[r²SCAN+rVV10] PtSnS4 (C2/m): highest phonon frequency ω_max = 345 cm⁻¹, average phonon frequency = 235 cm⁻¹, θ_D (from mean phonon frequency) = 452 K, width of the widest forbidden frequency range between phonon bands = 26 cm⁻¹, phonon zero-point energy E_ZP = 43.8 meV/atom, heat capacity per unit mass at constant volume and 298 K = 0.300 J g⁻¹ K⁻¹
[DFT-r2SCAN] hexagonal Laves phase CaMg2: highest phonon frequency ω_max = 286 cm⁻¹, average phonon frequency = 159 cm⁻¹, θ_D (from mean phonon frequency) = 305 K, width of the widest forbidden frequency range between phonon bands = 0 cm⁻¹, phonon zero-point energy E_ZP = 29.5 meV/atom, heat capacity per unit mass at constant volume and 298 K = 0.801 J g⁻¹ K⁻¹; vs experiment: Debye temperature = 426 K (from elastic constants)
[DFT-r2SCAN] PbMgO3 (R3c): highest phonon frequency ω_max = 613 cm⁻¹, highest Γ-point LO phonon wavenumber = 613 cm⁻¹, average phonon frequency = 339 cm⁻¹, θ_D (from mean phonon frequency) = 650 K, width of the widest forbidden frequency range between phonon bands = 49 cm⁻¹, phonon zero-point energy E_ZP = 63.0 meV/atom
[DFT-r2SCAN] K4P2S6·4H2O (P2_1/c): highest phonon frequency ω_max = 3610 cm⁻¹, highest Γ-point LO phonon wavenumber = 3610 cm⁻¹, average phonon frequency = 711 cm⁻¹, θ_D (from mean phonon frequency) = 1365 K, width of the widest forbidden frequency range between phonon bands = 1707 cm⁻¹, phonon zero-point energy E_ZP = 132.3 meV/atom
[DFT-r2SCAN] Sr6(BP4O16)(PO4) (I-4c2): highest phonon frequency ω_max = 1219 cm⁻¹, highest Γ-point LO phonon wavenumber = 1219 cm⁻¹, average phonon frequency = 466 cm⁻¹, θ_D (from mean phonon frequency) = 894 K, width of the widest forbidden frequency range between phonon bands = 164 cm⁻¹, phonon zero-point energy E_ZP = 86.7 meV/atom
[r²SCAN+U+rVV10] WO3N2H4 (P3221) (remark: has imaginary modes): highest phonon frequency ω_max = 3397 cm⁻¹, highest Γ-point LO phonon wavenumber = 3397 cm⁻¹
[r²SCAN+rVV10] LiHgPO4 (P-421m): highest phonon frequency ω_max = 1109 cm⁻¹, highest Γ-point LO phonon wavenumber = 1109 cm⁻¹, average phonon frequency = 444 cm⁻¹, θ_D (from mean phonon frequency) = 851 K, width of the widest forbidden frequency range between phonon bands = 326 cm⁻¹, phonon zero-point energy E_ZP = 82.5 meV/atom
[r²SCAN+U] PbMnO(BO3) (Pnma): highest phonon frequency ω_max = 1332 cm⁻¹, highest Γ-point LO phonon wavenumber = 1332 cm⁻¹, average phonon frequency = 445 cm⁻¹, θ_D (from mean phonon frequency) = 853 K, width of the widest forbidden frequency range between phonon bands = 215 cm⁻¹, phonon zero-point energy E_ZP = 82.7 meV/atom
[r²SCAN+rVV10] In2SbAs (I-42d) (remark: may be too low, without LO-TO splitting): highest phonon frequency ω_max = 218 cm⁻¹
[r²SCAN+U] SrCrVO5 (C2/c): highest phonon frequency ω_max = 911 cm⁻¹, highest Γ-point LO phonon wavenumber = 890 cm⁻¹, average phonon frequency = 378 cm⁻¹, θ_D (from mean phonon frequency) = 726 K, width of the widest forbidden frequency range between phonon bands = 76 cm⁻¹, phonon zero-point energy E_ZP = 70.4 meV/atom
[DFT-r2SCAN] AgHfO(PO4) (C2/c): highest phonon frequency ω_max = 1131 cm⁻¹, highest Γ-point LO phonon wavenumber = 1120 cm⁻¹, average phonon frequency = 412 cm⁻¹, θ_D (from mean phonon frequency) = 789 K, width of the widest forbidden frequency range between phonon bands = 206 cm⁻¹, phonon zero-point energy E_ZP = 76.5 meV/atom
[r²SCAN+U] Y2NiTiO6 (P2_1/c): highest phonon frequency ω_max = 701 cm⁻¹, average phonon frequency = 346 cm⁻¹, θ_D (from mean phonon frequency) = 664 K, width of the widest forbidden frequency range between phonon bands = 37 cm⁻¹, phonon zero-point energy E_ZP = 64.4 meV/atom, heat capacity per unit mass at constant volume and 298 K = 0.511 J g⁻¹ K⁻¹
[DFT-r2SCAN] AuVS2 (P6_3/mmc) (remark: may be too low, without LO-TO splitting): highest phonon frequency ω_max = 496 cm⁻¹
[DFT-r2SCAN] CuZnF6 (R-3) (remark: may be too low, without LO-TO splitting): highest phonon frequency ω_max = 567 cm⁻¹
[r²SCAN+rVV10] silicon monoselenide (Imma) (remark: has imaginary modes; may be too low, without LO-TO splitting): highest phonon frequency ω_max = 526 cm⁻¹
[r²SCAN+rVV10] La3AsS6 (Cmc2_1): highest phonon frequency ω_max = 368 cm⁻¹, highest Γ-point LO phonon wavenumber = 366 cm⁻¹
[r²SCAN+rVV10] titanium disulphide (R-3m) (remark: has imaginary modes; may be too low, without LO-TO splitting): highest phonon frequency ω_max = 401 cm⁻¹
[r²SCAN+U] rutile MoO2 (P42/mnm) (remark: may be too low, without LO-TO splitting): highest phonon frequency ω_max = 617 cm⁻¹
[DFT-r2SCAN] Nd2Cu2Cd (Cmmm): highest phonon frequency ω_max = 187 cm⁻¹, average phonon frequency = 100 cm⁻¹, θ_D (from mean phonon frequency) = 193 K, width of the widest forbidden frequency range between phonon bands = 6 cm⁻¹, phonon zero-point energy E_ZP = 18.7 meV/atom, heat capacity per unit mass at constant volume and 298 K = 0.231 J g⁻¹ K⁻¹
[DFT-r2SCAN] SrSO3 (P21/m): highest phonon frequency ω_max = 1028 cm⁻¹, highest Γ-point LO phonon wavenumber = 1028 cm⁻¹, average phonon frequency = 396 cm⁻¹, θ_D (from mean phonon frequency) = 759 K, width of the widest forbidden frequency range between phonon bands = 251 cm⁻¹, phonon zero-point energy E_ZP = 73.6 meV/atom
[DFT-r2SCAN] LuGG (Ia-3d): highest phonon frequency ω_max = 764 cm⁻¹, average phonon frequency = 361 cm⁻¹, θ_D (from mean phonon frequency) = 693 K, width of the widest forbidden frequency range between phonon bands = 24 cm⁻¹, phonon zero-point energy E_ZP = 67.2 meV/atom, heat capacity per unit mass at constant volume and 298 K = 0.356 J g⁻¹ K⁻¹
[DFT-r2SCAN] TiPd4Al5 (P4/mmm): highest phonon frequency ω_max = 338 cm⁻¹, average phonon frequency = 197 cm⁻¹, θ_D (from mean phonon frequency) = 378 K, width of the widest forbidden frequency range between phonon bands = 0 cm⁻¹, phonon zero-point energy E_ZP = 36.6 meV/atom, heat capacity per unit mass at constant volume and 298 K = 0.376 J g⁻¹ K⁻¹
[DFT-r2SCAN] Sr3LaAl3TaO12 (Amm2) (remark: has imaginary modes; may be too low, without LO-TO splitting): highest phonon frequency ω_max = 982 cm⁻¹
[r²SCAN+U] CaMoSbO6 (C2/c): highest phonon frequency ω_max = 740 cm⁻¹, highest Γ-point LO phonon wavenumber = 740 cm⁻¹, average phonon frequency = 371 cm⁻¹, θ_D (from mean phonon frequency) = 712 K, width of the widest forbidden frequency range between phonon bands = 32 cm⁻¹, phonon zero-point energy E_ZP = 69.1 meV/atom